Computed values

Calculations on NbW (space group No. 65) with PBEsol+DMFT yield a largest lasting moment of a d shell in the paramagnet of 0.075 μB, a largest instantaneous moment of a d shell of 1.711 μB and a mass enhancement of the quasiparticles of 1.046.
With PBEsol+DMFT, we obtain for L12 TaCo3 (space group No. 221) (+1.5% equibiaxial strain in (001), other strain components zero) a largest lasting moment of a d shell in the paramagnet of 0.255 μB, a largest instantaneous moment of a d shell of 1.455 μB and a mass enhancement of the quasiparticles of 1.520.
Calculations on Mo2SiGe (space group P2/m) with PBEsol+DMFT yield a largest lasting moment of a d shell in the paramagnet of 0.179 μB, a largest instantaneous moment of a d shell of 1.744 μB and a mass enhancement of the quasiparticles of 1.139.
Calculations on CsNaMoCl6 (space group No. 149) ((0001) plane strained biaxially by -2.4%) with PBEsol+DMFT yield a largest lasting moment of a d shell in the paramagnet of 1.864 μB and a largest instantaneous moment of a d shell of 2.257 μB.